DFT results

monoclinic HfO2 in P21/c, B(i), M_tot = 0 μ_B at q = +1, M_tot = 1 μ_B at q = 0 by r2SCAN + one-dimensional multiphonon theory with HSE06 coupling (remark: one charge is never the lowest (negative U); from an extrapolated curve; near or past the s-wave limit, so it only shows fast capture; such values missed their lab check badly, and real capture can be far faster) => electron capture cross-section σn at 300 K via direct multiphonon emission, defect charge q = +1 before capture 4.4e-14 cm²